With r2SCANh, we obtain for trigonal AlSiCN (space group P3m1) a cell volume per atom of 10.3 Å³/atom.